Simulation summary

Q: What does r2SCAN meta-GGA give for orthorhombic MgGeZn₂S₄ (space group Pmm2)?
A: The volume per atom is 24.8 Å³/atom.

Task: estimate the AM05 result for tetragonal SrMnGe (space group P4/nmm) ([001] axis strained uniaxially by -2%).
Answer: net magnetization 0.73 μB per atom